Q: What does r2SCAN with HSE06 band edges give for Ca₅Si₃ on a Si(111) substrate, with interfacial Ag (remark: this method failed its lab check)?
A: The φBn is 0.64 eV and the φBp is 0.48 eV.

Task: estimate the r2SCAN result for largely disordered Ca3Ni on amorphous HfO2 (remark: a learned potential made the glass; this method failed its lab check).
Answer: eWF 3.412 eV

Q: What does r2SCAN with hybrid band edges give for amorphous Be2Ga2O5 on InP (remark: a learned potential made the glass; this method failed its lab check)?
A: The electron injection barrier is 1.495 eV and the hole injection barrier is 3.135 eV.

Q: What does r2SCAN+rVV10 give for a t-HfO₂(101)/hexagonal Co(0001) junction (remark: it rests on a soft mode; an idealized interface; this method failed its lab check)?
A: The ion-relaxed inverse interfacial capacitance Ci⁻¹ is 0.7 m²/F and the added EOT (electronic + ionic response) is 0.2 Å.

Q: What does r2SCAN+rVV10 with HSE06 band edges give for a film of TiSi₂(010) [Fddd] on hexagonal CdSe(101̄0) (remark: this method failed a lab check: a barrier's change between two metals on one substrate)?
A: The φBn is 0.13 eV and the φBp is 1.33 eV.

Q: What does r2SCAN+rVV10 with HSE06 band edges give for a film of anti-ThCr2Si2-type La₂BiO₂(101) on monoclinic Nb₂O₅(001) (remark: this method failed a lab check: a barrier's change between two metals on one substrate)?
A: The φBn is 0.27 eV and the φBp is 3.84 eV.

Task: estimate the r2SCAN result for Ru₂Si on a ZnTe(001) substrate.
Answer: specific interface energy γi 1.53 J/m^2

Q: What does r2SCAN with HSE06 band edges give for SiO₂ with a Cu₃Al metal gate (remark: a learned potential made the glass; doubtful)?
A: The φBp is 5.171 eV.

Q: What does r2SCAN+rVV10 with HSE06 band edges give for Pnnm PtGe2(010) on P21212 As2SO6(001) (remark: this method failed a lab check: a barrier's change between two metals on one substrate)?
A: The φBn is 2.20 eV and the φBp is 3.52 eV.

Task: estimate the r2SCAN+rVV10 result for P4/mbm Nb3Si2(110) on Cmc21 Al4CO4(110).
Answer: shortest nearest-neighbour distance across the interface 1.72 Å and interface dipole 0.17 eV

Q: What does a dielectric-dependent hybrid+SOC give for β-Ga₂O₃/β-(Al₀.₁₂₅Ga₀.₈₇₅)₂O₃ (substrate: β-AlGaO₃(2̄01))?
A: The band offset CBM(second layer) − CBM(first layer) is 0.176 eV, the computed band gap of the first layer is 5.244 eV and the computed band gap of the second layer is 5.458 eV.

Task: estimate the r2SCAN result for Al(001)/Ge(001) interface with Sb on the Ge site (impurity sheet density 1.55×10¹⁴ cm⁻²) (remark: an idealized interface; this method failed its lab check).
Answer: Schottky barrier height change for electrons relative to the clean interface -0.02 eV

Q: What does r2SCAN+rVV10 give for a Ce(111) coating on FeB-type TiSi(001) (remark: this method failed its lab check)?
A: The interface separation energy is 2.90 J/m^2, the min(W_sep, 2γ_metal) is 2.87 J/m^2 and the wetting angle is 0 deg.

Task: estimate the r2SCAN result for Rh on AlGaAs2(110).
Answer: specific interface energy γi -0.10 J/m^2

Task: estimate the r2SCAN result for VPd₂ on a 4H-SiC(0001) substrate.
Answer: specific interface energy γi 1.15 J/m^2

Task: estimate the r2SCAN+rVV10 with HSE06 band edges result for a film of cubic TiC(100) on tetragonal La₂O₂Te(103) (remark: this method failed a lab check: a barrier's change between two metals on one substrate).
Answer: φBn 2.12 eV and φBp 0.49 eV

Task: estimate the r2SCAN with HSE06 band edges result for HfO₂ with a crystalline Nb₃HfC₄ metal gate, interfacial oxygen 7 nm⁻² (remark: a learned potential made the glass; doubtful).
Answer: φBp 3.902 eV

Task: estimate the r2SCAN+rVV10 result for Pna21 BeSiN2(120) on P63/mmc BaAgP(10-12).
Answer: work of separation per unit area 1.83 J/m^2, shortest nearest-neighbour distance across the interface 2.28 Å and interface dipole 1.65 eV

Q: What does r2SCAN+rVV10 give for a tetragonal Fe₂B(101)/tetragonal Pt₂Si(112) junction?
A: The work of separation per unit area is 3.44 J/m^2, the shortest nearest-neighbour distance across the interface is 2.19 Å and the work function difference (film minus the substrate) is -1.14 eV.

Task: estimate the r2SCAN result for Mg in place of Ga at the interface of Pt(110) on β-Ga2O3(100) (1.89×10¹⁴ per cm²) (remark: a lone dopant may differ; an idealized interface; this method failed its lab check on Si and Ge).
Answer: n-type Schottky barrier height 1.28 eV and p-type SBH 1.74 eV

Q: What does r2SCAN+rVV10 with HSE06 band edges give for I-42m Cu2CdGeTe4(001) on Ibam SiSe2(010)?
A: The band offset VBM(film) − VBM(substrate) is 2.10 eV and the band offset CBM(film) − CBM(substrate) is -0.03 eV.

Q: What does r2SCAN give for As substituting for Ge or Si at the NiSi₀.₅Ge₀.₅(010)/Si₀.₅Ge₀.₅(001) interface (impurity sheet density 0.81×10¹⁴ cm⁻²) (remark: a nearly equal site gives another shift; an idealized interface; this method failed its lab check)?
A: The Schottky barrier height change for electrons relative to the clean interface is -0.08 eV.

Q: What does dielectric-dependent PBE0 give for a Pr₀.₅Si₀.₅O₁.₀₇N₀.₄₆ gate dielectric on GaN (remark: a learned potential made the glass; 4f levels left out)?
A: The computed insulator band gap is 4.995 eV.

Q: What does dielectric-dependent PBE0 give for amorphous Mg0.9Ga0.1O1.05 on GaN (remark: a learned potential made the glass)?
A: The computed insulator band gap is 5.497 eV.